Relaxed structures from a DFT study of NiCp(NO) adsorbed on Al-terminated NiAl(100)

They can include metastable forms and reference structures, such as a clean host or a free molecule. Learned potentials proposed many of the starting structures, and made any amorphous part.

A slab (Al48C5H5NNi37O), relaxed in rev-vdW-DF2 with the first 48 atoms held:
97
Lattice="10.3862 0 0 -3.9947 9.5872 0 0 0 25" pbc="T T F"
Al 1.997 0.4 6
Al 5.992 1.198 6
Al -0.399 1.997 6
Al 3.595 2.796 6
Al 7.59 3.595 6
Al 1.198 4.394 6
Al 5.193 5.193 6
Al -1.198 5.992 6
Al 2.796 6.791 6
Al 6.791 7.59 6
Al 0.399 8.389 6
Al 4.394 9.188 6
Ni 0 0 7.44
Ni 3.995 0.799 7.44
Ni 7.989 1.598 7.44
Ni 1.598 2.397 7.44
Ni 5.593 3.196 7.44
Ni -0.799 3.995 7.44
Ni 3.196 4.794 7.44
Ni 7.19 5.593 7.44
Ni 0.799 6.392 7.44
Ni 4.794 7.19 7.44
Ni -1.598 7.989 7.44
Ni 2.397 8.788 7.44
Al 1.997 0.4 8.881
Al 5.992 1.198 8.881
Al -0.399 1.997 8.881
Al 3.595 2.796 8.881
Al 7.59 3.595 8.881
Al 1.198 4.394 8.881
Al 5.193 5.193 8.881
Al -1.198 5.992 8.881
Al 2.796 6.791 8.881
Al 6.791 7.59 8.881
Al 0.399 8.389 8.881
Al 4.394 9.188 8.881
Ni 0 0 10.321
Ni 3.995 0.799 10.321
Ni 7.989 1.598 10.321
Ni 1.598 2.397 10.321
Ni 5.593 3.196 10.321
Ni -0.799 3.995 10.321
Ni 3.196 4.794 10.321
Ni 7.19 5.593 10.321
Ni 0.799 6.392 10.321
Ni 4.794 7.19 10.321
Ni -1.598 7.989 10.321
Ni 2.397 8.788 10.321
Al 1.228 4.381 11.74
Al 2.805 6.791 11.738
Al 1.968 0.398 11.775
Al 5.981 1.229 11.751
Al -0.397 1.989 11.772
Al 3.612 2.791 11.771
Al 7.612 3.592 11.767
Al 5.217 5.193 11.759
Al -1.215 5.99 11.759
Al 6.787 7.596 11.775
Al 0.366 8.387 11.75
Al 4.385 9.181 11.772
Ni 0.783 6.375 13.131
Ni 2.328 8.818 13.138
Ni 3.955 0.758 13.232
Ni 7.986 1.566 13.229
Ni 1.617 2.411 13.244
Ni -0.709 4.018 13.238
Ni 4.797 7.16 13.198
Ni 5.646 3.247 13.265
Ni 3.281 4.806 13.263
Ni 7.205 5.618 13.264
Ni -1.613 7.971 13.283
Ni 6.306 9.54 13.293
Al 2.689 6.823 14.512
Al 1.948 0.411 14.595
Al 5.97 1.221 14.567
Al -0.398 1.993 14.587
Al 3.631 2.761 14.581
Al 7.674 3.585 14.562
Al 1.27 4.415 14.595
Al 5.244 5.19 14.701
Al -1.161 5.987 14.673
Al 6.793 7.603 14.691
Al 0.397 8.401 14.671
Al 4.274 9.195 14.699
Ni 4.175 7.362 16.146
N 5.974 7.137 16.344
O 5.533 5.726 16.431
C 0.716 7.506 16.477
C -0.327 6.341 16.565
C 2.132 6.815 16.61
C 1.814 5.368 16.823
C 0.452 5.141 16.881
H 2.57 4.633 17.11
H 0.006 4.186 17.173
H -1.178 6.518 17.243
H 0.575 8.22 17.305
H 2.69 7.211 17.496

A slab (Al48C5H5NNi37O), relaxed in rev-vdW-DF2 with the first 48 atoms held:
97
Lattice="10.3862 0 0 -3.9947 9.5872 0 0 0 25" pbc="T T F"
Al 1.997 0.4 6
Al 5.992 1.198 6
Al -0.399 1.997 6
Al 3.595 2.796 6
Al 7.59 3.595 6
Al 1.198 4.394 6
Al 5.193 5.193 6
Al -1.198 5.992 6
Al 2.796 6.791 6
Al 6.791 7.59 6
Al 0.399 8.389 6
Al 4.394 9.188 6
Ni 0 0 7.44
Ni 3.995 0.799 7.44
Ni 7.989 1.598 7.44
Ni 1.598 2.397 7.44
Ni 5.593 3.196 7.44
Ni -0.799 3.995 7.44
Ni 3.196 4.794 7.44
Ni 7.19 5.593 7.44
Ni 0.799 6.392 7.44
Ni 4.794 7.19 7.44
Ni -1.598 7.989 7.44
Ni 2.397 8.788 7.44
Al 1.997 0.4 8.881
Al 5.992 1.198 8.881
Al -0.399 1.997 8.881
Al 3.595 2.796 8.881
Al 7.59 3.595 8.881
Al 1.198 4.394 8.881
Al 5.193 5.193 8.881
Al -1.198 5.992 8.881
Al 2.796 6.791 8.881
Al 6.791 7.59 8.881
Al 0.399 8.389 8.881
Al 4.394 9.188 8.881
Ni 0 0 10.321
Ni 3.995 0.799 10.321
Ni 7.989 1.598 10.321
Ni 1.598 2.397 10.321
Ni 5.593 3.196 10.321
Ni -0.799 3.995 10.321
Ni 3.196 4.794 10.321
Ni 7.19 5.593 10.321
Ni 0.799 6.392 10.321
Ni 4.794 7.19 10.321
Ni -1.598 7.989 10.321
Ni 2.397 8.788 10.321
Al 6.793 7.589 11.735
Al 4.354 9.192 11.745
Al 1.993 0.393 11.774
Al 5.958 1.199 11.785
Al -0.404 2.03 11.751
Al 3.605 2.784 11.779
Al 7.609 3.587 11.764
Al 1.231 4.389 11.772
Al 5.221 5.188 11.753
Al -1.173 5.99 11.752
Al 2.769 6.784 11.753
Al 0.396 8.395 11.78
Ni 10.323 0.026 13.124
Ni 4.752 7.194 13.134
Ni 7.952 1.565 13.229
Ni 1.611 2.359 13.246
Ni 7.271 5.602 13.226
Ni -1.602 7.949 13.201
Ni 3.906 0.733 13.313
Ni 5.626 3.24 13.257
Ni -0.732 4.048 13.26
Ni 3.313 4.802 13.259
Ni 0.78 6.414 13.268
Ni 2.364 8.772 13.316
Al 6.666 7.604 14.506
Al 5.944 1.226 14.597
Al -0.412 2.019 14.556
Al 3.613 2.779 14.597
Al 7.644 3.565 14.574
Al 1.292 4.389 14.561
Al 2.825 6.767 14.608
Al 4.396 9.204 14.636
Al 1.864 0.378 14.711
Al 5.291 5.232 14.654
Al -1.178 5.976 14.709
Al 0.386 8.386 14.711
Ni -2.253 8.09 16.136
O -0.858 6.502 16.438
N -0.443 7.922 16.362
C 5.441 6.125 16.549
C 4.836 8.523 16.537
C 6.076 7.566 16.584
C 4.024 6.332 16.906
C 3.678 7.665 16.884
H 5.971 5.393 17.177
H 3.348 5.524 17.199
H 2.696 8.048 17.179
H 4.941 9.41 17.181
H 6.592 7.695 17.564

A slab (Al48C5H5NNi37O), relaxed in rev-vdW-DF2 with the first 48 atoms held:
97
Lattice="10.3862 0 0 -3.9947 9.5872 0 0 0 25" pbc="T T F"
Al 1.997 0.4 6
Al 5.992 1.198 6
Al -0.399 1.997 6
Al 3.595 2.796 6
Al 7.59 3.595 6
Al 1.198 4.394 6
Al 5.193 5.193 6
Al -1.198 5.992 6
Al 2.796 6.791 6
Al 6.791 7.59 6
Al 0.399 8.389 6
Al 4.394 9.188 6
Ni 0 0 7.44
Ni 3.995 0.799 7.44
Ni 7.989 1.598 7.44
Ni 1.598 2.397 7.44
Ni 5.593 3.196 7.44
Ni -0.799 3.995 7.44
Ni 3.196 4.794 7.44
Ni 7.19 5.593 7.44
Ni 0.799 6.392 7.44
Ni 4.794 7.19 7.44
Ni -1.598 7.989 7.44
Ni 2.397 8.788 7.44
Al 1.997 0.4 8.881
Al 5.992 1.198 8.881
Al -0.399 1.997 8.881
Al 3.595 2.796 8.881
Al 7.59 3.595 8.881
Al 1.198 4.394 8.881
Al 5.193 5.193 8.881
Al -1.198 5.992 8.881
Al 2.796 6.791 8.881
Al 6.791 7.59 8.881
Al 0.399 8.389 8.881
Al 4.394 9.188 8.881
Ni 0 0 10.321
Ni 3.995 0.799 10.321
Ni 7.989 1.598 10.321
Ni 1.598 2.397 10.321
Ni 5.593 3.196 10.321
Ni -0.799 3.995 10.321
Ni 3.196 4.794 10.321
Ni 7.19 5.593 10.321
Ni 0.799 6.392 10.321
Ni 4.794 7.19 10.321
Ni -1.598 7.989 10.321
Ni 2.397 8.788 10.321
Al 2.783 6.761 11.742
Al 4.419 9.21 11.749
Al 1.995 0.379 11.784
Al 5.981 1.203 11.761
Al -0.395 1.995 11.767
Al 3.596 2.79 11.778
Al 7.567 3.595 11.766
Al 1.207 4.388 11.76
Al 5.207 5.181 11.765
Al -1.202 6.029 11.771
Al 6.812 7.6 11.781
Al 0.381 8.388 11.773
Ni -0.839 4.041 13.144
Ni 4.774 7.202 13.125
Ni 2.434 8.75 13.12
Ni 3.961 0.806 13.24
Ni 7.974 1.622 13.239
Ni 1.608 2.346 13.25
Ni 0.045 0.015 13.314
Ni 5.584 3.181 13.325
Ni 3.238 4.761 13.252
Ni 7.219 5.586 13.256
Ni 0.78 6.397 13.272
Ni -1.595 7.994 13.397
Al 1.209 4.428 14.532
Al 6.001 1.11 14.571
Al -0.5 2.04 14.591
Al 5.196 5.255 14.602
Al 2.823 6.796 14.573
Al 6.716 7.57 14.609
Al 0.482 8.407 14.6
Al 4.378 9.172 14.572
Al 3.63 2.8 14.7
Al 7.56 3.585 14.683
Al -1.184 5.969 14.713
Al 2.027 0.395 14.752
Ni 1.105 2.72 16.06
N 2.912 2.344 16.387
O 2.356 0.995 16.462
C 8.401 3.736 16.537
C -1.399 5.146 16.702
C -0.807 2.807 16.891
H -2.084 5.932 17.056
H 9.311 1.835 17.323
H 7.601 3.566 17.284
C -0.166 4.999 17.426
C 0.175 3.649 17.602
H 0.419 5.833 17.821
H 0.89 3.309 18.357

A slab (Al48C5H5NNi37O), relaxed in rev-vdW-DF2 with the first 48 atoms held:
97
Lattice="10.3862 0 0 -3.9947 9.5872 0 0 0 25" pbc="T T F"
Al 1.997 0.4 6
Al 5.992 1.198 6
Al -0.399 1.997 6
Al 3.595 2.796 6
Al 7.59 3.595 6
Al 1.198 4.394 6
Al 5.193 5.193 6
Al -1.198 5.992 6
Al 2.796 6.791 6
Al 6.791 7.59 6
Al 0.399 8.389 6
Al 4.394 9.188 6
Ni 0 0 7.44
Ni 3.995 0.799 7.44
Ni 7.989 1.598 7.44
Ni 1.598 2.397 7.44
Ni 5.593 3.196 7.44
Ni -0.799 3.995 7.44
Ni 3.196 4.794 7.44
Ni 7.19 5.593 7.44
Ni 0.799 6.392 7.44
Ni 4.794 7.19 7.44
Ni -1.598 7.989 7.44
Ni 2.397 8.788 7.44
Al 1.997 0.4 8.881
Al 5.992 1.198 8.881
Al -0.399 1.997 8.881
Al 3.595 2.796 8.881
Al 7.59 3.595 8.881
Al 1.198 4.394 8.881
Al 5.193 5.193 8.881
Al -1.198 5.992 8.881
Al 2.796 6.791 8.881
Al 6.791 7.59 8.881
Al 0.399 8.389 8.881
Al 4.394 9.188 8.881
Ni 0 0 10.321
Ni 3.995 0.799 10.321
Ni 7.989 1.598 10.321
Ni 1.598 2.397 10.321
Ni 5.593 3.196 10.321
Ni -0.799 3.995 10.321
Ni 3.196 4.794 10.321
Ni 7.19 5.593 10.321
Ni 0.799 6.392 10.321
Ni 4.794 7.19 10.321
Ni -1.598 7.989 10.321
Ni 2.397 8.788 10.321
Al 2.821 6.76 11.742
Al 0.394 8.395 11.712
Al 1.974 0.416 11.752
Al 6.005 1.183 11.762
Al -0.424 2.021 11.771
Al 3.606 2.822 11.761
Al 7.571 3.593 11.803
Al 1.196 4.386 11.76
Al 5.226 5.161 11.788
Al -1.213 6.019 11.766
Al 6.774 7.592 11.783
Al 4.429 9.181 11.761
Ni 3.974 0.831 13.09
Ni 0.823 6.381 13.133
Ni 2.449 8.716 13.142
Ni 7.954 1.545 13.243
Ni 1.593 2.432 13.234
Ni 0.019 0.077 13.277
Ni -0.804 4.114 13.256
Ni 3.179 4.79 13.264
Ni 7.269 5.638 13.311
Ni 4.766 7.132 13.258
Ni -1.63 8.058 13.255
Ni 5.581 2.991 13.395
Al 0.425 8.356 14.413
Al -0.441 2.071 14.568
Al 7.601 3.566 14.596
Al 5.246 5.131 14.554
Al 6.752 7.625 14.61
Al 4.412 9.167 14.592
Al 2.02 0.438 14.664
Al 5.957 0.974 14.745
Al 3.561 2.827 14.682
Al 1.18 4.396 14.707
Al 2.788 6.787 14.701
Al -1.149 6.091 14.755
N 3.118 0.981 16.126
O 3.27 2.364 16.403
C 1.065 5.324 16.511
Ni 0.367 9.299 16.46
C 2.133 6.471 16.602
C -0.309 6.06 16.657
H 3.013 6.158 17.191
H 1.204 4.613 17.347
H -1.032 5.487 17.263
C 0.041 7.349 17.337
C 1.409 7.603 17.282
H 1.933 8.317 17.93
H -0.666 7.846 18.011

A slab (Al48C5H5NNi37O), relaxed in rev-vdW-DF2 with the first 48 atoms held:
97
Lattice="10.3862 0 0 -3.9947 9.5872 0 0 0 25" pbc="T T F"
Al 1.997 0.4 6
Al 5.992 1.198 6
Al -0.399 1.997 6
Al 3.595 2.796 6
Al 7.59 3.595 6
Al 1.198 4.394 6
Al 5.193 5.193 6
Al -1.198 5.992 6
Al 2.796 6.791 6
Al 6.791 7.59 6
Al 0.399 8.389 6
Al 4.394 9.188 6
Ni 0 0 7.44
Ni 3.995 0.799 7.44
Ni 7.989 1.598 7.44
Ni 1.598 2.397 7.44
Ni 5.593 3.196 7.44
Ni -0.799 3.995 7.44
Ni 3.196 4.794 7.44
Ni 7.19 5.593 7.44
Ni 0.799 6.392 7.44
Ni 4.794 7.19 7.44
Ni -1.598 7.989 7.44
Ni 2.397 8.788 7.44
Al 1.997 0.4 8.881
Al 5.992 1.198 8.881
Al -0.399 1.997 8.881
Al 3.595 2.796 8.881
Al 7.59 3.595 8.881
Al 1.198 4.394 8.881
Al 5.193 5.193 8.881
Al -1.198 5.992 8.881
Al 2.796 6.791 8.881
Al 6.791 7.59 8.881
Al 0.399 8.389 8.881
Al 4.394 9.188 8.881
Ni 0 0 10.321
Ni 3.995 0.799 10.321
Ni 7.989 1.598 10.321
Ni 1.598 2.397 10.321
Ni 5.593 3.196 10.321
Ni -0.799 3.995 10.321
Ni 3.196 4.794 10.321
Ni 7.19 5.593 10.321
Ni 0.799 6.392 10.321
Ni 4.794 7.19 10.321
Ni -1.598 7.989 10.321
Ni 2.397 8.788 10.321
Al 1.204 4.388 11.712
Al -1.223 6.023 11.742
Al 1.987 0.374 11.761
Al 6.017 1.174 11.771
Al -0.412 2.013 11.762
Al 3.619 2.779 11.751
Al 7.556 3.602 11.761
Al 5.21 5.191 11.783
Al 2.811 6.765 11.765
Al 6.759 7.621 11.788
Al 0.402 8.397 11.76
Al 4.413 9.19 11.803
Ni 1.618 2.364 13.088
Ni -0.85 4.066 13.141
Ni 0.776 6.402 13.132
Ni 4 0.764 13.234
Ni 8.025 1.651 13.243
Ni 5.575 3.119 13.276
Ni 3.228 4.726 13.252
Ni 7.219 5.652 13.26
Ni 4.715 7.146 13.312
Ni -1.581 7.992 13.264
Ni 2.403 8.669 13.255
Ni 0.011 0.205 13.396
Al 1.174 4.426 14.414
Al 6.034 1.125 14.568
Al 7.574 3.616 14.593
Al 5.231 5.158 14.609
Al 6.738 7.653 14.555
Al 4.383 9.217 14.597
Al 2.033 0.369 14.682
Al -0.363 2.223 14.746
Al 3.573 2.759 14.662
Al -1.188 5.995 14.702
Al 0.419 8.386 14.706
Al 2.747 6.692 14.756
N 2.475 2.218 16.122
O 2.322 0.836 16.403
Ni 1.239 3.492 16.464
C 0.536 7.46 16.51
C -0.531 6.313 16.602
C 1.91 6.724 16.658
H -1.41 6.627 17.191
C 0.192 5.182 17.285
C 1.561 5.437 17.341
H 2.632 7.298 17.263
H 0.395 8.173 17.343
H -0.333 4.47 17.934
H 2.269 4.942 18.015
